Calculated properties

formula & space group & functional & mean on-site interatomic force constant (IFC) for Ba [N/m] & mean on-site interatomic force constant (IFC) for Al [N/m] & mean on-site interatomic force constant (IFC) for S [N/m] \\
\hline
Ba₃Al₂S₆ & #15 & r²SCAN+rVV10 & 68 & 215 & 116 \\